DFT results

[r²SCAN] Hf4TiRh3 [Pmmm, #47]: plasma frequency = 4.02 eV, rms Fermi velocity = 4.12 ×10⁵ m/s, resistivity times mean free path = 13.4 ×10⁻¹⁶ Ω m², lowest plasma frequency = 3.26 eV, highest plasma frequency = 4.97 eV, resistivity times mean free path along best axis = 9.54 ×10⁻¹⁶ Ω m²
[r²SCAN] Fe2Ni5Ga [Fmmm, #69]: width of hyperbolic range = 0.00 eV, mean interband ε2 from 800 to 2500 nm = 38
[r²SCAN] Ca3Pd2Ag7 [R-3m, #166]: states at the Fermi level per eV per atom of its element (Ca 3d) = 0.41, states at the Fermi level per eV per atom of its element (Pd 4d) = 0.19, states at the Fermi level per eV per atom of its element (Ag 4d) = 0.063
[r2SCAN+rVV10] K3Pm2TbSe6 [C2/m]: electron density of states mass = 1.3 m_e, effective density of conduction states at 300 K = 3.9e+19 per cm³, distance to the next conduction band = 0.37 eV, hole mass = 0.72 m_e, hole density of states mass = 1.4 m_e, effective density of valence states at 300 K = 4e+19 per cm³
[r2SCAN+U] double perovskite CaFeTi2O6: mean Bader charge (Ca) = 1.59 e, mean Bader charge (Fe) = 1.47 e, mean Bader charge (Ti) = 2.39 e, mean Bader charge (O) = -1.31 e
[r2SCAN+rVV10 shifted to the HSE06 gap] CsNpSe2 [P63/mmc]: refractive index at long wavelengths = 2.42, electronic permittivity = 5.86, refractive index at 589 nm = 2.76, birefringence at long wavelengths = 0.389, birefringence at 589 nm = 0.873, onset of direct absorption at 1 per μm = 1.57 eV
[r²SCAN] Au3Zn [I4/mmm, #139]: energy of formation = -0.13 eV per atom
[r2SCAN+U] Ba5Fe3W2O15 [C2/m, #12]: electrons per atom (filled shells, Ba 5p) = 5.9, band centre from the valence band top (filled shells, Ba 5p) = -11.88 eV, electrons per atom (filled shells, Fe 3d) = 5.8, band centre from the valence band top (filled shells, Fe 3d) = -5.69 eV, electrons per atom (filled shells, W 5d) = 3.0, band centre from the valence band top (filled shells, W 5d) = -5.73 eV